When atomic Cl adsorbed on Ni/Si-terminated NiSi(111) precovered with 13.0 Si per nm² (1.16 nm² cell) is calculated with RPBE//rev-vdW-DF2 (remark: the same calculation in rev-vdW-DF2 missed its lab check on clean surfaces), the adsorption energy E_ads (negative = bound) is -3.20 eV and the weakening of adsorption relative to the clean surface (positive if weaker) is 0.25 eV.
We ran rev-vdW-DF2//r²SCAN+rVV10 on HNMe2 adsorbed on hydroxylated hexagonal La2O3(0001), with 10.0 OH per nm² (coverage 0.83 per nm², intact) (remark: not checked against measurements; one of several forms of this termination; the surface is metastable, as it has a lower form; a bond of the surface opens) and found that its adsorption energy (negative if bound) is -0.71 eV.
We ran rev-vdW-DF2//r²SCAN+rVV10 on CO2 adsorbed on α-quartz SiO2(0001) with 9.7 geminal silanols per nm² (coverage 0.70 per nm², intact) (remark: the same calculation in r2SCAN+rVV10 missed its lab check) and found that its adsorption energy (negative if bound) is -0.18 eV.
When HF adsorbed on the bare (110) facet of Ta (molecularly adsorbed at 0.81 per nm²) is calculated with RPBE (remark: the same calculation in r2SCAN+rVV10 missed its lab check; at best metastable, as a reacted form is lower in r2SCAN+rVV10), the adsorption energy (negative if bound) is -0.09 eV.
We ran HSE06-D3//r²SCAN+rVV10 on ZnMe2 adsorbed on Si(100)-(2×1), with one OH and one H on each dimer, and every OH on the same side of the row (coverage 0.85 per nm², intact) (remark: not checked against measurements) and found that its adsorption energy (negative if bound) is -0.57 eV.
We ran rev-vdW-DF2 on RuO4 adsorbed on the bare (110) facet of W (molecularly adsorbed at 0.88 per nm²) (remark: the same calculation in r2SCAN+rVV10 missed its lab check; partly dissociated, with a bond stretched by over 18%; at best metastable, as a reacted form is lower in r2SCAN+rVV10) and found that its adsorption energy (negative if bound) is -7.29 eV.
We ran HSE06-D3//r²SCAN+rVV10 on CO(ads) on surface-fluorinated wurtzite-structure ZnO(10-10) with 11.9 F per 100 Å² (molecularly adsorbed at 0.75 per nm²) (remark: not checked against measurements; the surface is metastable, as it has a lower form; a bond of the surface opens) and found that its adsorption energy (negative if bound) is -0.23 eV.
We ran ωB97M-V//r²SCAN+rVV10 on acetic acid adsorbed on bare monoclinic HfO2(001) (molecularly adsorbed at 0.95 per nm²) (remark: the surface is metastable, as it has a lower form; at best metastable, as a reacted form is lower in r2SCAN+rVV10; a bond of the surface opens) and found that its adsorption energy (negative if bound) is -2.97 eV.